| Compound | Space group | Functional | Formation energy from the elements [eV atom⁻¹] |
|---|---|---|---|
| Y2AlCo2Ir | C2/m | MACE-MPA-0 (machine-learned potential) | -0.53 |